Computed values

amorphous Ga-Zn-O with Ga:Zn = 1:5, Zn atom (neighbours O at 1.97, 1.98, 2.01 and 2.04 Å; H at 1.82 Å; nearest metal Zn at 2.82 Å; 1.82 Å from the defect) at interstitial H (charge 0; as H on metal; nearest metals Zn at 1.8 Å, Zn at 1.8 Å, Zn at 2.7 Å, Zn at 2.9 Å and Zn at 2.9 Å) by r²SCAN (remark: a learned potential made the glass; this form is never the stable one in HSE06) → s-orbital spin population in the atom's PAW sphere -0.010 electrons, p contribution to the atom's net spin in its projector augmented-wave (PAW) sphere -0.002 electrons, local d spin magnetization in the PAW sphere 0.075 electrons
clean 2×1 reconstruction of Si(001), using a four-dimer slab cell, neutral Sn atom on Si's site, periodic surface cell, 1.18 nm² by rev-vdW-DF2//r2SCAN+rVV10 (remark: r2SCAN+rVV10 missed its lab check) → E(top layer) − E(layer 9) -1.07 eV, segregation energy to the 2nd atomic layer from the 9th (negative = energetically favored) -0.34 eV, segregation energy from the ninth to the third atomic layer (between the dimer rows), negative if favourable -0.33 eV, E(layer 3, under a dimer row) − E(layer 9) -0.15 eV, E_seg(9→4), inter-row site, negative = favourable -0.22 eV, E_seg(9→4), site below a dimer row, negative = favourable 0.11 eV
elementary step CH3N(CH3)CH2CN(CH3)CH3* + * → CH3N(CH2)CH2CN(CH3)CH3* + H* on Ni(111) by RPBE//rev-vdW-DF2 (remark: not checked against measurements) → ΔE of reaction with adsorbates at infinite separation 0.09 eV
β-silicon nitride, C interstitial defect, μ_tot(q = +1) = 1 μB, μ_tot(q = 0) = 2 μB, q = 0 in a metastable atomic configuration by r²SCAN (remark: such energies were too low in their lab check) → vertical photoionization energy for electron emission from charge state 0 3.94 eV, vertical emission energy for radiative hole capture at charge state 0 1.05 eV
bare (110) face of tungsten, tetrakis(dimethylamido)hafnium adsorbed on a full inhibitor layer of p-toluidine (bound by toluidine → C7H8N* + ½ H2; 2.0 per nm²), less one molecule per cell,, simulation cell cross-section 1.48 nm² by optB88-vdW//r2SCAN+rVV10 (remark: not checked against measurements) → adsorption energy of the intact molecule, negative when bound -0.86 eV
interface model of orthorhombic Hf0.5Zr0.5O2(100) on a-SiO2, Hf atom (bonded to 7 O at 1.94 to 2.31 Å; 3.8 Å from the defect's centre; 1.4 Å into the orthorhombic Hf0.5Zr0.5O2 from the interface) at interstitial H (charge +1; 1.4 Å into the amorphous SiO2 from the interface) in a stack by HSE06 (remark: one small model of the interface; the alloy is an ordered stand-in) → IAO partial charge on Hf in the ground state 1.54 e
amorphous Ta2O5 film surface with an areal OH density of 4.7/nm², tetrakis(dimethylamido)hafnium adsorbed on a full inhibitor layer of ethanol (bound by EtOH + OH* → C2H5O* + H2O; 4.7 per nm²), A = 1.27 nm², P = 10 Pa by transition-state theory on optB88-vdW//r2SCAN+rVV10 (remark: not checked against measurements; one patch of a glass that a learned potential made; the slab has a lower form; with estimated vibrations) → log10 of the equilibrium fractional coverage by the intact molecule at 250 °C, ignoring reactions -8.2
amorphous In-Ga-Zn oxide (In:Ga:Zn = 1:3:2), O atom (bonded to 1 In, 1 Ga and 1 Zn; 3.28 Å from the defect) at an O vacancy holding two H (charge +2; as one H on metal and a hydroxyl; the missing O was bonded to 2 Ga and 1 Zn; nearest metals Ga at 1.9 Å, Ga at 2.0 Å, Zn at 2.9 Å, Ga at 3.3 Å and Ga at 3.3 Å) by r²SCAN (remark: not checked against measurements; a learned potential made the glass; without the cell's charged background, about 0.2 eV higher per unit of positive charge; with the core hole its sign may differ) → O 1s BE shift (initial state only) vs. mean O BE of the defect-free film 0.01 eV, O 1s BE shift (initial state only, same atom, defective minus pristine) 0.62 eV
cubic (B1) Al0.75Sc0.25N with 6.25% Mg on the cation sublattice and 2.08% compensating vacancies on the N sublattice, unstressed, disorder represented by a single Al33Sc12Mg3N47 quasirandom cell by PBEsol (remark: the same calculation in HSE06 missed its lab check) → computed bandgap energy (counting any defect levels) 0.8 eV
amorphous In-Ga oxide (In:Ga = 1:2), O atom (bonded to 2 In and 2 Ga; 2.91 Å from the defect) at an O vacancy holding one H (charge +1; as H on metal; the missing O was bonded to 2 In and 2 Ga; nearest metals Ga at 1.8 Å, Ga at 2.2 Å, In at 2.3 Å, In at 2.7 Å and Ga at 3.5 Å) by r²SCAN (remark: such values missed their lab check; a learned potential made the glass; includes a lasting rearrangement of the glass) → ¹⁷O quadrupole coupling constant (C_Q) -2.97 MHz, electric field gradient asymmetry parameter 0.32
BuOH adsorbed on TiN(111), with a full layer of NH in the places of the next N, molecular adsorption, coverage 1.08 nm⁻² by rev-vdW-DF2 (remark: not checked against measurements; an idealized termination) → adsorption energy E_ads (negative = exothermic) -0.54 eV
unsupported 6-cation-layer (001) slab cleaved from ferroelectric o-ZrO2 (Pca21), polar axis: c, positive face: 1 × (O → N) per cell, negative face: 1 × (O → F) per cell, cell area: 27 Å² by r2SCAN+rVV10 (remark: the same calculation in HSE06 missed its lab check; the k-mesh can miss a band edge) → bulk-referenced ionization potential of the positively polarized surface 8.12 eV, ionisation energy from the bulk band edge (polarisation's negative face) 7.61 eV